Formula	Symmetry	Case	Functional	Remark	Result
In2AlPAs2	Pm	-	r²SCAN	-	lattice constant a 7.211 Å; lattice constant b 4.166 Å; lattice constant c 10.23 Å; density 4.729 g/cm³; mean distance to the nearest neighbour 2.502 Å; β of the conventional cell 90.04 °
Mo2WNb	#216	tungsten-site zirconium, 1 in 8	r²SCAN	-	lattice constant a 6.394 Å; mean distance from the doped site to its 8 nearest neighbours 2.816 Å; change in volume per atom 0.898 %
CaSr3S4	#65	-	HSE06	-	lattice constant a 8.423 Å; lattice constant b 11.91 Å; lattice constant c 4.211 Å
D03-ordered triiron aluminide	-	aluminum-site lithium, 1 in 8	GGA-PBEsol	-	lattice constant a 5.654 Å; mean distance from the doped site to its 8 nearest neighbours 2.395 Å; change in volume per atom -0.232 %
PbGeO4	#30	-	r²SCAN	doubtful: two programs disagree under PBEsol	lattice constant a 5.104 Å
PdCo2Si2	#127	-	r²SCAN	-	lattice constant a 6.625 Å; lattice constant c 2.625 Å
SrB2F8	#12	-	r²SCAN	-	lattice constant a 11.89 Å; lattice constant b 4.893 Å; lattice constant c 4.645 Å
In2SnBi2	C2/m	-	GGA-PBEsol	-	lattice constant a 9.441 Å; lattice constant b 5.536 Å; lattice constant c 11.43 Å; β of the conventional cell 108.9 °
PdSc2	#227	palladium-site silver, 1 in 8	r²SCAN	-	lattice constant a 12.49 Å; mean distance from the doped site to its 12 nearest neighbours 3.018 Å; change in volume per atom 1.114 %
C-type yttria	-	yttrium-site gold (site 1 of 2), 1 in 16	GGA-PBEsol	-	lattice constant a 10.53 Å; mean distance from the doped site to its 6 nearest neighbours 2.259 Å; change in volume per atom -0.416 %
UPd2Si2	Fmmm	Cd substituting for Pd, 1 in 12	GGA-PBEsol	-	lattice constant a 5.683 Å; lattice constant b 5.677 Å; lattice constant c 10.30 Å; mean distance from the doped site to its 4 nearest neighbours 2.575 Å; change in volume per atom 1.366 %
YZr4N4	I4/m	-	r²SCAN	-	lattice constant a 7.430 Å; lattice constant c 4.567 Å; density 6.715 g/cm³; mean distance to the nearest neighbour 2.234 Å; shortest distance between two atoms 2.212 Å
CdAg4Ge2S7	#9	sulfur-site tellurium (site 6 of 7), 1 in 14	HSE06	-	lattice constant a 17.72 Å; lattice constant b 6.973 Å; lattice constant c 10.71 Å; mean distance from the doped site to its 4 nearest neighbours 2.750 Å; change in volume per atom 2.344 %
Ti2HfMg3N6	#12	-	r²SCAN	-	lattice constant a 5.317 Å; lattice constant b 9.215 Å; lattice constant c 5.331 Å
Ca2Ir4InGe3	C222	Ga substituting for Ge (5-fold site), 1 in 9	r²SCAN	-	lattice constant a 5.969 Å; lattice constant b 5.974 Å; lattice constant c 10.50 Å; mean distance from the doped site to its 5 nearest neighbours 2.504 Å; change in volume per atom 0.223 %
Ir8BaP4	#2	phosphorus-site sulfur, 1 in 8	r²SCAN	-	lattice constant a 3.959 Å; lattice constant b 7.586 Å; lattice constant c 7.634 Å; mean distance from the doped site to its 5 nearest neighbours 2.346 Å; change in volume per atom 0.025 %